molybdenum in Im-3m, #229, ordered alloy formed by replacing 1 out of every 16 Mo atoms with S, charge-neutral Mo₁₅S cell with P4mm symmetry by r2SCAN -> average lattice parameter a referred to the host unit cell 3.150 angstrom, ⟨b⟩ of the host's cell 3.146 angstrom, average lattice parameter c referred to the host unit cell 3.146 angstrom